Crystal, Space group, Method, Result
TaVO5, P4/n, r2SCAN, average atomic basin volume of tantalum from Bader analysis 9.3 Å^3; average atomic basin volume of vanadium from Bader analysis 7.4 Å^3; average atomic basin volume of oxygen from Bader analysis 14.8 Å^3
Sc3CuSi3, C2/m, r2SCAN, average atomic basin volume of scandium from Bader analysis 11.6 Å^3; average atomic basin volume of copper from Bader analysis 15.7 Å^3; average atomic basin volume of silicon from Bader analysis 22.8 Å^3
TiRuPdAl, P4mm, r2SCAN, average atomic basin volume of titanium from Bader analysis 9.2 Å^3; average atomic basin volume of ruthenium from Bader analysis 21.0 Å^3; average atomic basin volume of palladium from Bader analysis 20.7 Å^3; average atomic basin volume of aluminum from Bader analysis 6.7 Å^3
CaCo4O8, C2/m, r2SCAN+U, average atomic basin volume of calcium from Bader analysis 11.9 Å^3; average atomic basin volume of cobalt from Bader analysis 6.8 Å^3; average atomic basin volume of oxygen from Bader analysis 10.0 Å^3
SrRh2Sn4, Pnma, r2SCAN, average atomic basin volume of strontium from Bader analysis 17.7 Å^3; average atomic basin volume of rhodium from Bader analysis 22.0 Å^3; average atomic basin volume of tin from Bader analysis 22.8 Å^3
La4ZnGe3, Pmm2, r2SCAN, average atomic basin volume of lanthanum from Bader analysis 26.4 Å^3; average atomic basin volume of zinc from Bader analysis 25.3 Å^3; average atomic basin volume of germanium from Bader analysis 29.2 Å^3
NaBa2LaF8, I-4m2, r2SCAN, average atomic basin volume of sodium from Bader analysis 9.7 Å^3; average atomic basin volume of barium from Bader analysis 23.7 Å^3; average atomic basin volume of lanthanum from Bader analysis 18.2 Å^3; average atomic basin volume of fluorine from Bader analysis 16.4 Å^3
DyAuSn, P63mc, r2SCAN, average atomic basin volume of dysprosium from Bader analysis 17.4 Å^3; average atomic basin volume of gold from Bader analysis 27.3 Å^3; average atomic basin volume of tin from Bader analysis 25.3 Å^3
CaPd6Al12, R-3m, r2SCAN, average atomic basin volume of calcium from Bader analysis 15.8 Å^3; average atomic basin volume of palladium from Bader analysis 29.7 Å^3; average atomic basin volume of aluminum from Bader analysis 10.7 Å^3
La7PtBr12, R-3, r2SCAN+rVV10, average atomic basin volume of lanthanum from Bader analysis 23.8 Å^3; average atomic basin volume of platinum from Bader analysis 38.3 Å^3; average atomic basin volume of bromine from Bader analysis 40.3 Å^3
TiRuF6, R-3, r2SCAN+U, average atomic basin volume of titanium from Bader analysis 6.8 Å^3; average atomic basin volume of ruthenium from Bader analysis 13.9 Å^3; average atomic basin volume of fluorine from Bader analysis 13.9 Å^3
Mn5Ni8Sn3, R-3m, r2SCAN, average atomic basin volume of manganese from Bader analysis 11.3 Å^3; average atomic basin volume of nickel from Bader analysis 13.3 Å^3; average atomic basin volume of tin from Bader analysis 16.8 Å^3
Fr8CmO6, P-1, r2SCAN+rVV10, average atomic basin volume of francium from Bader analysis 41.1 Å^3; average Bader volume of Cm 16.7 Å^3; average atomic basin volume of oxygen from Bader analysis 16.9 Å^3
Nb2NiSn, P4/mmm, r2SCAN, average atomic basin volume of niobium from Bader analysis 15.8 Å^3; average atomic basin volume of nickel from Bader analysis 15.1 Å^3; average atomic basin volume of tin from Bader analysis 20.1 Å^3
V3Sn, Pm-3n, r2SCAN, average atomic basin volume of vanadium from Bader analysis 13.4 Å^3; average atomic basin volume of tin from Bader analysis 23.4 Å^3
LaPd2Au3, Imm2, r2SCAN, average atomic basin volume of lanthanum from Bader analysis 19.6 Å^3; average atomic basin volume of palladium from Bader analysis 17.4 Å^3; average atomic basin volume of gold from Bader analysis 20.5 Å^3